Within DFT-PBEsol, Cu2HfSe3 (space group P21/m) is found to have a K0 of 43 GPa. Within PET-OMAD-S (machine-learned potential), TaIr5Al4 (space group P4/mmm) is found to have a K0 of 240 GPa. Within PET-OMat-S (machine-learned potential), La2Fe2AlSiC (space group Cm) is found to have a K0 of 78 GPa. Within PET-OMat-S (machine-learned potential), RbGeP (space group R3m) is found to have a K0 of 31 GPa. Within PET-OMat-S (machine-learned potential), Mn3CrRu4 (space group Im-3m) is found to have a K0 of 221 GPa. LiAlSnPbO6 (space group R3) was studied in SevenNet-l3i5 (machine-learned potential), where its K0 equals 108 GPa. Hg2Ge2P3Sb (space group C2) was studied in DFT (r2SCAN), where its K0 equals 65 GPa. Within DFT-PBEsol, Ba4SiGeO4Se4 (space group Pm) is found to have a K0 of 43 GPa. Within PET-OMat-S (machine-learned potential), In3Ga4P4As3 (space group R3m) is found to have a K0 of 60 GPa. Within hybrid DFT (HSE06), PtPdSi (space group F-43m) is found to have a K0 of 203 GPa. Within DFT (r2SCAN), Sr2IrBiO6 (space group P-1) (remark: not the ground state; doubtful) is found to have a K0 of 133 GPa. Within DFT-PBEsol, NbNi4 (space group I4/m) is found to have a K0 of 231 GPa.